First-principles data

1. FePd (iron palladium) (No. 194), (10-10) face, t_film = 9.3 Å: PBEsol E_vac − EF 4.90 eV
2. fluorite-type CoSi2 (Fm-3m), (111) surface, 9.2 Å film: r²SCAN E_vac − EF 5.32 eV [measured: CoSi2 (Fm-3m): work function 4.4 eV (approximate mid-value of reported values)]
3. NaTl (sodium thallide) (No. 221), (110) face, t_film = 8.1 Å: PBE+D3(BJ) E_vac − EF 3.16 eV
4. MgAl (R-3m), (10-10) surface, 3.5 Å film: PBEsol E_vac − EF 3.83 eV
5. breithauptite (nickel antimonide) (No. 194), (10-10) face, t_film = 13.6 Å: PBEsol E_vac − EF 4.60 eV
6. MoNb, film with its surfaces parallel to the (100) planes, roughly 8 Å in thickness, outermost Mo sites occupied by Ta: WC E_vac − EF 3.23 eV
7. PtSnNbS6 (No. 8), two-dimensional (2D) nanosheet, 1 layer thick: PBE (remark: doubtful) E_vac − EF 5.14 eV
8. VWS3Te (No. 31), two-dimensional (2D) nanosheet, 1 layer thick: optB88-vdW (remark: doubtful) E_vac − EF 5.97 eV
9. Mo2Se2TeS, two-dimensional (2D) nanosheet: PBE E_vac − EF 4.92 eV
10. (100) Al4TaTi surface (No. 10), t_film = 12.1 Å: PBE E_vac − EF 4.11 eV
11. PtTaAs2Br2 (No. 6), two-dimensional (2D) nanosheet, 1 layer thick: PBE+D3(BJ) (remark: doubtful) E_vac − EF 4.92 eV
12. (010) CuAl2 surface (No. 63), t_film = 17.5 Å: PBEsol E_vac − EF 4.46 eV